* orthorhombic Al2Sr2O5 [Ima2, no. 46], element: O: r²SCAN, initial state alone average O 1s binding energy in the initial-state approximation 526.49 eV, initial-state ΔE_B of O 1s (max − min over sites) 0.79 eV
* orthorhombic ThCe2O6 [Immm, no. 71], element: O: r²SCAN, initial state alone average O 1s binding energy in the initial-state approximation 526.29 eV, initial-state ΔE_B of O 1s (max − min over sites) 0.05 eV
* orthorhombic Ta3GaO9 [Pmc21, no. 26], element: O: r²SCAN, initial state alone average O 1s binding energy in the initial-state approximation 526.74 eV, initial-state ΔE_B of O 1s (max − min over sites) 1.34 eV